{"compound": "Ta(CH₃O)₄(NH₂)* dissociation into Ta(CH₃O)₃(NH₂)* + CH₃O* on the nitrogen-terminated (10-11) surface of ε-TaN", "method": "optB88-vdW//rev-vdW-DF2", "remark": "this method puts whole depositions too far uphill; a bond is so stretched that an adsorbate may be little more than its pieces", "ΔE_rxn (species adsorbed separately) [eV]": -1.33}
{"compound": "reaction SiH₂I₂* → SiHI₂* + H* on Ni-terminated δ-Ni₂Si(100) (axes b < a < c) precovered with 5.7 Cl per nm²", "system": "1.05 nm² cell", "method": "RPBE//rev-vdW-DF2", "remark": "not checked against measurements; an adsorbed state may be short-lived; it may split as it lands", "ΔE_rxn (species adsorbed separately) [eV]": -0.58}